Q: What does transition-state theory with Eckart tunneling on ωB97M-V//ωB97X-D3(BJ) give for the exchange reaction Ir(acac)(CO)₂ (g) + BH₃ (g) → IrH(CO)₂ (g) + BH₂OC(CH₃)(CHC(CH₃)(O)) (g) (acac: acetylacetonate) (remark: not checked against measurements; overstated, as the saddle lies below the reactants)?
A: The log10 of the per-collision reaction probability at 100 °C in the high-pressure limit is -1.5, the log10 of the per-collision reaction probability at 200 °C in the high-pressure limit is -2.1, the log10 of the per-collision reaction probability at 300 °C in the high-pressure limit is -2.5 and the log10 of the per-collision reaction probability at 400 °C in the high-pressure limit is -2.7.